DFT-r2SCAN run on cadmium orthoborate [No. 2] finished: mean net atomic charge of Cd from Bader analysis = 1.37 e, mean net atomic charge of B from Bader analysis = 2.40 e, mean net atomic charge of O from Bader analysis = -1.49 e
DFT-r2SCAN run on Na₂YOsO₆ [No. 14] finished: density of electronic states at εF = 0.32 per eV per atom
r2SCAN+rVV10 run on barium hexachloroplatinate [No. 166] finished: in-plane (ab) hole effective mass = 2.0 m_e, effective hole mass along the crystallographic c axis = 9.1 m_e
DFT-r2SCAN run on Ca₂Co₇P₄ [No. 31] finished: per-atom electron population of the occupied Co(3d) states = 8.0, band center ε_3d − EF of occupied Co states = -2.04 eV, per-atom electron population of the occupied P(3p) states = 4.0, band center ε_3p − EF of occupied P states = -4.89 eV